Calculated properties

| formula | case | theory | remark | segregation energy relative to the middle of the film (negative if favorable) [eV per N] |
|---|---|---|---|---|
| unsupported (001) nanosheet comprising 6 cationic layers of antipolar Pbca-HfO2 | indexed on a 10.0 × 5.2 × 5.0 Å cell, bare, doped with 2 N for O and 1 O vacancy per 52 Å² cell, dopants in the outermost cation layer | PBEsol on r2SCAN+rVV10 geometries | the same calculation in r2SCAN+rVV10 missed its lab check; includes a rearrangement of a face with the dopants in the middle | -1.070 |